Calculated properties

Al₃B₅N₅P₃ in Cm, sheet, 1-layer | mTASK | mean electron effective mass: 0.54 electron masses
GaAlZn₄Ag₂O₈ in Amm2 | AK13 | mean electron effective mass: 0.31 electron masses
AlGaBi2V4O16 in P1 | PBEsol (remark: doubtful) | mean electron effective mass: 2.01 electron masses
LaBrI₂ in Cmcm | LDA | mean electron effective mass: 2.48 electron masses
AgCuB₂S₄ in I4̄ | HLE17 | mean electron effective mass: 0.58 electron masses
K₄AsP₃H₄ in P1 | PBEsol | mean electron effective mass: 0.47 electron masses
Zn₂Pb₃S₂Te₃ in Cm | PBEsol (remark: doubtful) | mean electron effective mass: 0.24 electron masses
ZnCd₂MgTe₄ in Cm | PBEsol | mean electron effective mass: 0.10 electron masses
SnK₂Cs₂GeF₁₂ in C2 | r2SCAN | mean electron effective mass: 0.74 electron masses
Al8AsP3Sb4 in C2 | PBEsol (remark: doubtful) | mean electron effective mass: 0.32 electron masses
In₃YBi₄O₁₂ in P1 | r2SCAN (remark: doubtful) | mean electron effective mass: 1.05 electron masses
CdSbO2F in P21/m | PBEsol+D3(BJ) (remark: doubtful) | mean electron effective mass: 0.85 electron masses
Rb2CaZn2SeS3 in Cm | HSE06 | mean electron effective mass: 0.28 electron masses
PdSiSe₃ in C2/m | rev-vdW-DF2 | mean electron effective mass: 0.33 electron masses
ScLuLa₂O₆ in P3m1 | r²SCAN+rVV10 | mean electron effective mass: 1.28 electron masses
La₂SeF₂Cl₂ in R3̄m, sheet, 1-layer | rVV10 | mean electron effective mass: 0.91 electron masses
LiRbGeF₆ in P312 | HISS+SOC | mean electron effective mass: 0.63 electron masses
Sn₂SrTe₃ in P3̄m1 | LDA | mean electron effective mass: 0.16 electron masses
InRbCsBr₅ in Pmmm | PBEsol | mean electron effective mass: 0.45 electron masses
Ti2Pt2GaSb in I-42d | r2SCAN (remark: doubtful) | mean electron effective mass: 0.65 electron masses
AlRuNbMg in F4̄3m | HISS | mean electron effective mass: 0.35 electron masses
Al₃In₂P₂As₃ in C2 | r2SCAN (remark: doubtful) | mean electron effective mass: 0.33 electron masses
CaSrS₂ in I4₁/amd | vdW-DF-C09 (remark: doubtful) | mean electron effective mass: 0.38 electron masses
LiNa₃B₄C₄ in P6̄m2 | HSEsol | mean electron effective mass: 0.29 electron masses